Calculations on an O vacancy near the interfaces of HfO2 over SiO2 on Si(110) (0.5 Å into the amorphous SiO2 from interface 1, the upper (110) face of Si against SiO2, total charge +1, reaction: among the atoms of Si-H-Si, a step that breaks Si-H and forms Si-Si and O-H) with HISS + transition-state theory with a kT/h prefactor (remark: one path at one site in one model; a more direct path may be much lower; more than one step, with one saddle converged; the products have a lower arrangement; not checked against measurements) yield a log10 of the zero-point-corrected reverse rate per second (at 125 °C) of -3.0 and a log10 of the zero-point-corrected reverse rate per second (at 400 °C) of 3.7.